Within r2SCAN, the nitrogen-boron pair (Nᵢ–B_Ga) in wurtzite GaN (P6₃mc) (charge 0, Cs symmetry, local vibrational mode: the 10th highest of 10, in a phonon gap) is found to have a fractional contribution to the kinetic energy of the mode from one nitrogen atom located 1.36 Å from the defect nitrogen of 0.25, a mode kinetic energy fraction on the defect N of 0.19, a fractional contribution to the kinetic energy of the mode from one nitrogen atom located 1.66 Å from the defect boron of 0.14, a mode kinetic energy fraction on the defect B of 0.08 and a kinetic energy distribution (KED) fraction for one gallium atom in the vicinity of the defect of 0.08.

the Al monomer at an A step (square microfacet) on Zr(0001) was studied in transition-state theory on PBEsol (remark: the same calculation in r2SCAN+rVV10 missed its lab check on barriers; the prefactor is assumed, and may be tenfold off; only a scale, as the barrier is under 3 kT), where its frequency per pathway of exchange descent at the step edge at 250 °C equals 3.6e+11 s⁻¹ and its frequency per pathway of exchange descent at the step edge at 400 °C equals 6.1e+11 s⁻¹.

A gold atom occupying a silicon lattice site (AuSi) in 4H-SiC (4H polytype, charge -1, spin 1, on the hexagonal site of Si, about Cs symmetry, nucleus: Si with 4 C at 1.81 to 1.90 Å, 3.06 Å from the atom with the most spin, mean of 3 alike) was studied in PBEsol on HSE06 geometries (remark: the ground state is unsure), where its net spin within the atom's Voronoi cell equals 0.010 electrons.

Within r2SCAN, a cadmium atom occupying a strontium lattice site (CdSr) in cubic SrTiO₃ (Pm-3m) is found to have a shortest Cd–O separation, defect charge +2 of 2.25 Å and a Δr(Cd) from the lattice site, q = +2 of 0.36 Å.

An O atom (bonded to 3 In; 3.14 Å from the defect) at interstitial H (charge -1; as a hydroxyl; nearest metals Zn at 2.4 Å, In at 2.6 Å, In at 2.9 Å, In at 3.0 Å and In at 3.0 Å) in amorphous indium-zinc oxide (5:1 In:Zn) was studied in r2SCAN (remark: such values missed their lab check; a learned potential made the glass; the structure isn't a minimum in HSE06; it may ionize in a larger cell; metals trap two of the electrons, and in HSE06 such forms are almost never as stable as charge +1; includes a lasting rearrangement of the glass), where its ¹⁷O quadrupole coupling C_Q (eQV_zz/h) equals 5.22 MHz and its EFG asymmetry parameter η equals 0.21.

Within HSE06, Mg on C's site next to interstitial H in C (Fd-3m) (in its lowest form at each charge) (remark: the spin is unsure; it may have changed its form) is found to have a ΔEf at -2% biaxial strain in the (001) plane, lowest-energy defect orientation, q = +1, EF = E_VBM of 1432 meV.

Within r2SCAN + T-matrix, a lithium interstitial defect (Liᵢ) in m-HfO₂ (charge state +1) (remark: not checked against measurements; the defect's scattering is probably a little low; a charged defect's resonance can depend on the cell's size; the host's anharmonic force constants fit less well than usual) is found to have a lowest resonance frequency of phonon scattering from scattering phase shifts, sharp and broad resonances alike of 5.7 THz.

The yttrium-tungsten pair (YHf–WHf) in HfZrO₄ (Pc) (polar orthorhombic phase, Hf and Zr in alternate (001) planes, charge -1, spin 1, about C1 symmetry, nucleus: Zr with 7 O at 2.04 to 2.31 Å, 3.43 Å from the atom with the most spin) was studied in r2SCAN on HSE06 geometries, where its net spin within the atom's Voronoi cell equals 0.009 electrons.

Within r2SCAN+rVV10, pyridine molecule adsorbed on bare Ni(100) (adsorbed as the whole molecule, 1.04 per square nanometre) is found to have a Bader charge on the adsorbate (net, positive for electron loss) of -0.53 e, an adsorbate-induced work-function shift, Δφ of -0.78 eV and an absolute net spin population of the adsorbate from Hirshfeld analysis of 0.22 μ_B.

Within optB88-vdW//rev-vdW-DF2, the reaction NiCl2* → NiCl* + Cl* on Ni/Si-terminated NiSi(111) precovered with 6.9 Cl per nm² (1.16 nm² cell) (remark: this method puts whole depositions too far uphill; the layer rearranges into a higher form than its reference, and a lower one may exist) is found to have a ΔEr (each adsorbed species calculated separately) of -0.51 eV.

Within r2SCAN, a Zn atom (bonded to 5 O; to 4 O without the defect; 2.50 Å from the defect) at interstitial H (charge -1; as a hydroxyl; nearest metals Zn at 2.5 Å, In at 2.7 Å, In at 2.8 Å, In at 3.0 Å and Zn at 3.1 Å) in amorphous In-Ga-Zn oxide (In:Ga:Zn = 2:1:2) (remark: not checked against measurements; a learned potential made the glass; metals trap two of the electrons, and in HSE06 such forms are almost never as stable as charge +1; includes a lasting rearrangement of the glass; without the cell's charged background, about 0.2 eV higher per unit of positive charge; with the core hole its sign may differ) is found to have an initial-state contribution to the Zn 1s binding energy shift from the average over Zn atoms in the defect-free film of -0.32 eV and a Zn 1s binding energy shift without final-state effects, relative to the same atom in the absence of the defect of -0.68 eV.

Within HSE06 on r2SCAN geometries, MgZnO2 (Pmc21) with Ga on 12.5% of the Mg sites (2.6×10²¹ cm⁻³) (ordered alloy, periodic array of neutral dopants, at the undoped r2SCAN lattice, no spin-orbit coupling) (remark: not checked against measurements) is found to have a no. of mobile electrons per dopant atom of 1 and a calculated bandgap of the undoped material of 3.845 eV.

Within r2SCAN+rVV10, the reaction O-Ta(NMe2)2(OH)2* + H2O → O-Ta(NMe2)(OH)3* + HNMe2 (co-reactant's ligand exchange; following O-H* + Ta(NMe2)5 → O-Ta(NMe2)4* + HNMe2 and then O-Ta(NMe2)4* + H2O → O-Ta(NMe2)3(OH)* + HNMe2 and then O-Ta(NMe2)3(OH)* + H2O → O-Ta(NMe2)2(OH)2* + HNMe2; the grafted Ta is bonded to one O and one OH of the surface) on α-cristobalite SiO₂(101) surface with 4.9 single silanol groups/nm² (1.63 nm² supercell) is found to have a new Ta-O bond length in the product of 1.93 Å and a new H-O bond length in the product of 0.98 Å.

Within RPBE//rev-vdW-DF2, CH₃CH₂CH₂(ads) → CH₃CH₂CH(ads) + H(ads) on Al-terminated Ni₂Al₃(10-11) (remark: not checked against measurements) is found to have a ΔEr (each adsorbed species calculated separately) of 0.02 eV.

Within DD-PBE0 on HSE06 geometries, a beryllium atom occupying an indium lattice site (BeIn) in bixbyite In₂O₃ (Ia-3) (charge +1, spin 1, on the In site with 6 O at a mean 2.19 Å, about C1 symmetry, nucleus: In with 6 O at 2.11 to 2.25 Å, 2.25 Å from the atom with the most spin) (remark: a lower, rearranged state exists) is found to have a CQ(¹¹⁵In) of 160 MHz and a net spin within the atom's Voronoi cell of -0.005 electrons.

Within r2SCAN, a Zn atom (bonded to 4 O; 2.80 Å from the defect) at an O vacancy holding one H (charge -1; as H on metal; the missing O was bonded to 2 In and 2 Zn; nearest metals Zn at 2.1 Å, In at 2.2 Å, In at 2.3 Å, Zn at 2.8 Å and Zn at 3.0 Å) in amorphous indium-zinc oxide (1:3 In:Zn) (remark: not checked against measurements; a learned potential made the glass; it may ionize in a larger cell; metals trap two of the electrons, and in HSE06 such forms are almost never as stable as charge +1; without the cell's charged background, about 0.2 eV higher per unit of positive charge; with the core hole its sign may differ) is found to have an initial-state contribution to the Zn 1s binding energy shift from the average over Zn atoms in the defect-free film of 0.05 eV and a Zn 1s binding energy shift without final-state effects, relative to the same atom in the absence of the defect of 0.12 eV.

SiH₂I₂(ad) → SiH₂I(ad) + I(ad) on Co/Si-terminated CoSi(100) precovered with 20.5 × 10¹⁴ Co atoms/cm² (surface cell area 1.17 nm²) was studied in harmonic transition-state theory on optB88-vdW//rev-vdW-DF2 (remark: the same calculation in rev-vdW-DF2 missed its lab check on clean surfaces' barriers; an adsorbed state may be short-lived; it may split as it lands; further bonds break past the saddle), where its log10 of the rate constant of the forward reaction in s⁻¹ at 200 °C equals 11.9, its log10 of the rate constant of the forward reaction in s⁻¹ at 300 °C equals 12.1 and its log10 of the rate constant of the forward reaction in s⁻¹ at 400 °C equals 12.2.

interstitial H near the interface of Al2SiO5 on GaN(0001) (1.8 Å into the GaN from interface 1, the Ga face, (0001), of GaN against Al2SiO5, bonded to 1 N at charge +1, bonded to 1 Ga at charge -1) was studied in HSE06 (remark: one site in one model; shallow levels aren't counted; its depth differs with its charge), where its stable defect charge at EF − EV = 0, with EV that of GaN equals 1 e and its q(EF = E_CBM), GaN equals -1 e.

Within rev-vdW-DF2, an ordered monolayer of the carboxylic acid C11H5F17O2 (R-COOH → RCOO* + H*, R = 1H,1H,2H,2H-perfluorodecyl, H* on a surface anion) on clean rutile TiO₂(110) slab (2.09 molecules/nm², 2 per cell) (remark: sensitive to the slab's thickness) is found to have a number of gauche defects in the tails of 0 per cell, an average number of bonds to the surface of 2 per molecule and a bond length ⟨r(O_mol–Ti_surf)⟩ of 2.06 Å.

the protonolysis reaction RhCl₃ + CH₃CH(CH₃)OH → Rh(CH₃CH(CH₃)O)Cl₂ + HCl in the gas phase was studied in ωB97X-D3(BJ) (remark: a ground state's spin is unsure), where its ΔrS(298 K, 1 bar) equals -35.2 J/(mol K) and its ΔZPE_rxn equals -9.7 kJ mol⁻¹.

Within r2SCAN+rVV10, one NH3 molecule in organosilicate glass (SiCOH) with one methyl group to three Si (modelled as Si30C10O55H30) (at one cell's bottleneck, centred 1.11 Å from the nearest atom of the undisturbed glass, closest contact H to H 2.08 Å) (remark: not checked against measurements; the glass is a bond-switching model; a lower path may be missing; the top is approximate, as no saddle converged) is found to have an activation energy of permeability (peak of the lowest-barrier path across the glass, gas-phase reference) of 0.23 eV, an activation energy for diffusion, from the most stable site to the top of the easiest path through the glass of 0.77 eV and a zero-point vibrational energy correction to the permeation barrier height of 0.08 eV.

The reaction O-H* + Sb(NMe2)3 → O-Sb(NMe2)2* + HNMe2 (first ligand exchange) on hydroxylated (0001) surface of α-Al₂O₃ with a bridging OH density of 15.3 nm⁻² (1.37 nm² surface cell) was studied in r2SCAN+rVV10 (remark: not checked against measurements), where its pre-reaction adsorption energy, negative when bound equals -0.85 eV, its E(separated products) − E(separated reactants) equals -0.94 eV, its reaction energy at the most stable site found, from separated reactants to separated products equals -1.07 eV and its E_rxn with the gaseous product still adsorbed, relative to the separated reactants equals -0.55 eV.

Within HSE06, amorphous indium zinc oxide (1:2 In:Zn) with one O replaced by F (at an O site with original In–O bond lengths of 2.11, 2.13, 2.26 and 2.32 Å) (remark: a learned potential made the glass; not checked against measurements; one site in one model; may include the glass's own relaxation; includes a lasting rearrangement of the glass) is found to have a Fermi level, counted upwards from the conduction band minimum, at which the ion takes two electrons and parts into a neutral O vacancy and a distant ion (charge +1) of 0.47 eV.

Within LAK on r2SCAN geometries, an O atom (bonded to 1 Ga and 3 Zn; to 1 Ga and 2 Zn without the defect; 2.78 Å from the defect) at interstitial H (charge -1; as H on metal; nearest metals Ga at 1.7 Å, Zn at 1.7 Å, Ga at 2.6 Å, Zn at 2.9 Å and Zn at 3.3 Å) in amorphous gallium-zinc oxide (1:2 Ga:Zn) (remark: such values missed their lab check; a learned potential made the glass; usually not the lowest form at this charge) is found to have a ¹⁷O quadrupole coupling C_Q (eQV_zz/h) of 3.51 MHz.

Within r2SCAN with HSE06 band edges, an arsenic atom occupying an oxygen lattice site (AsO) in rhombohedral YOF (R-3m) (using elemental reference phases for the atomic chemical potentials) (remark: not checked against measurements) is found to have a formation energy (EF = Eg/2) of 9.54 eV and a most stable charge state with the Fermi level at midgap of 0.00 e.

Cd on Ru's site in RuAl (Pm-3m) was studied in optB86b-vdW on r2SCAN geometries (remark: not checked against measurements), where its solution energy of Cd relative to bulk Cd and bulk Ru equals 1.01 eV.

Al(CH3CH(CH2)CH3)3 adsorbed on Al/Ni-terminated NiAl(110) precovered with 1.2 acac per nm² (1.64 nm² cell, acac: acetylacetonate) was studied in rev-vdW-DF2 (remark: this method missed its lab check on clean surfaces), where its ΔE_ads (negative for stable adsorption) equals -1.31 eV.

Within LDA on r2SCAN+rVV10 geometries, a wurtzite Al₀.₆₇Sc₀.₃₃N(0001) film sandwiched between two Pt(111) electrodes under short-circuit boundary conditions (8 cation planes thick, ordered alloy with zigzag chains of the rarer cation, fcc Pt strained to fit the film, abrupt single-domain model, polarized from bottom to top, with one added H atom in the bottom electrode, one per 55 Å², neutral cell) (remark: not checked against measurements) is found to have a ΔEf(added H), H₂ reference at 0 K, uncorrected of 0.01 eV.

Within DD-r2SCAN, Zn on Ga's site next to a vacancy of As in zinc-blende GaAs (F-43m) (net spin 0 μB at charge +2 and 1 μB at charge +1) (remark: one charge is never the lowest (negative U)) is found to have a generalized coordinate change ΔQ, charge states +2/+1 of 5.57 amu^½ Å and a maximum atomic displacement between charge states +2 and +1 of 0.58 Å.

Within r2SCAN, an O atom (bonded to 1 In and 3 Zn; 3.78 Å from the defect) at an O vacancy holding one H (charge +1; as H on metal; the missing O was bonded to 4 Zn; nearest metals Zn at 1.9 Å, Zn at 1.9 Å, Zn at 1.9 Å, Zn at 2.2 Å and Ga at 3.4 Å) in amorphous phase of In-Ga-Zn-O with 5:1:6 cation stoichiometry (remark: not checked against measurements; a learned potential made the glass; without the cell's charged background, about 0.2 eV higher per unit of positive charge; with the core hole its sign may differ) is found to have an initial-state contribution to the O 1s binding energy shift from the average over O atoms in the defect-free film of 0.35 eV and an O 1s binding energy shift without final-state effects, relative to the same atom in the absence of the defect of -0.06 eV.

gaseous GeCl(OH) (name: chloro(hydroxo)germanium) was studied in binary-encounter-Bethe (BEB) theory on G0W0 levels//ωB97X-D3(BJ) (remark: not checked against measurements), where its ionization rate constant Kiz for Maxwellian electrons at Te = 2 eV equals 1.9e-16 m³/s, its ionization rate constant Kiz for Maxwellian electrons at Te = 3 eV equals 1.8e-15 m³/s, its ionization rate constant Kiz for Maxwellian electrons at Te = 5 eV equals 1.2e-14 m³/s and its ionization rate constant Kiz for Maxwellian electrons at Te = 10 eV equals 6.3e-14 m³/s.

Within r2SCAN, one impact of a neutral 35 eV Ar atom on clean Ru(0001) surface (normally incident on a substrate at 0 K, aimed 0.1 Å off the outermost ruthenium atom, along a line 0.10 Å from top-layer ruthenium and 1.48 Å from ruthenium 2.0 Å beneath the top) (remark: not checked against measurements; not converged with the k-mesh; one trajectory, not a mean) is found to have an E_final − E_initial (relaxed slab + outgoing species at rest vs. untouched slab + free projectile) of 2.83 eV.